Calculated properties

## MgAg2Au (F-43m, no. 216)
r²SCAN results
Ag 4d projected DOS at the Fermi level (states/eV per Ag atom): 0.035
Au 5d projected DOS at the Fermi level (states/eV per Au atom): 0.051

## Sc6WTe2 (P-62m, no. 189)
r²SCAN results
average Bader volume per Sc atom: 13.9 Å^3
average Bader volume per W atom: 45.5 Å^3
average Bader volume per Te atom: 38.9 Å^3

## HgTc2O8 (P-3m1, no. 164)
r²SCAN+rVV10 results
energy separation ΔE to the next valence band: 0.00 eV

## Ti3CuGa2 (Cmmm, no. 65)
r²SCAN results
net magnetic moment μ: 0.00 Bohr magnetons per atom

## CsMnPO3F3 (C222_1, no. 20)
r²SCAN+U results
antiferromagnetic ordering temperature: 14 K
MFA critical temperature Tc: 30 K
ΘCW: 22 K
magnon bandwidth: 7.2 meV
maximum magnon velocity v_max: 0.55 km s⁻¹
slowest magnon speed: 0.36 km s⁻¹

## TiMnFe2 (P4/mmm, no. 123)
r²SCAN results
Vzz(Ti): 0.49 ×10²¹ V/m²
asymmetry parameter of the electric field gradient at Ti: 0.00
absolute value of the nuclear quadrupole coupling constant of titanium: 2.95 MHz
maximum titanium nuclear quadrupole resonance (NQR) frequency: 0.632 MHz
Vzz(Mn): -0.97 ×10²¹ V/m²
asymmetry parameter of the electric field gradient at Mn: 0.00

## BaZn3(BO3)2F2 (P-3)
r²SCAN results
absolute value of the nuclear quadrupole coupling constant of boron: 2.61 MHz
maximum boron nuclear quadrupole resonance (NQR) frequency: 1.31 MHz
Vzz(O): 5.29 ×10²¹ V/m²
asymmetry parameter of the electric field gradient at O: 0.81
absolute value of the nuclear quadrupole coupling constant of oxygen: 3.27 MHz
maximum oxygen nuclear quadrupole resonance (NQR) frequency: 0.894 MHz

## NbWNi6 (Pmm2, no. 25)
r²SCAN results
mean imaginary part of the interband dielectric function from 800 to 2500 nm: 34